First-principles data

* trigonal yttrium aluminum silicide (YAlSi2) (space group P-3m1): linear response in r²SCAN e-ph coupling parameter λ from the r²SCAN meta-GGA 0.39
* ScTiN2 (space group R-3m): linear response in r²SCAN e-ph coupling parameter λ from the r²SCAN meta-GGA 0.46
* trigonal Y3Sc6Tl2PbC3 (space group P-3m1): linear response in r²SCAN e-ph coupling parameter λ from the r²SCAN meta-GGA 0.12
* orthorhombic potassium tantalum sulfide (KTa2S4) (space group Pmm2): linear response in r²SCAN e-ph coupling parameter λ from the r²SCAN meta-GGA 0.68
* Rb2Au3Te3 (space group P-62m): linear response in r²SCAN e-ph coupling parameter λ from the r²SCAN meta-GGA 0.27
* trigonal palladium indium telluride (PdIn2Te3) (space group P-3m1): linear response in r²SCAN e-ph coupling parameter λ from the r²SCAN meta-GGA 0.78
* tetragonal yttrium platinum silicide (YPtSi3) (space group I4mm): linear response in r²SCAN e-ph coupling parameter λ from the r²SCAN meta-GGA 0.76
* cubic intermetallic Lu2RuZn (space group Fm-3m): linear response in r²SCAN e-ph coupling parameter λ from the r²SCAN meta-GGA 0.32
* Li3MgSn4 (space group P4/mmm): linear response in r²SCAN e-ph coupling parameter λ from the r²SCAN meta-GGA 0.54
* BaCd2Ge2 (space group I4/mmm): linear response in r²SCAN e-ph coupling parameter λ from the r²SCAN meta-GGA 0.40
* cubic intermetallic LiSn (space group I213): linear response in r²SCAN e-ph coupling parameter λ from the r²SCAN meta-GGA 0.65
* NaLaCu2Sb2 (space group P-6m2): linear response in r²SCAN e-ph coupling parameter λ from the r²SCAN meta-GGA 0.19
* rhombohedral platinum zinc germanide (PtZnGe) (space group R-3m): linear response in r²SCAN e-ph coupling parameter λ from the r²SCAN meta-GGA 0.49
* AlB2-type yttrium diboride: linear response in r²SCAN e-ph coupling parameter λ from the r²SCAN meta-GGA 0.41
* orthorhombic thorium ruthenium boride (ThRu2B2) (space group Fddd): linear response in r²SCAN e-ph coupling parameter λ from the r²SCAN meta-GGA 0.35
* cubic intermetallic Hg3Tl (space group Pm-3m): linear response in r²SCAN e-ph coupling parameter λ from the r²SCAN meta-GGA 1.32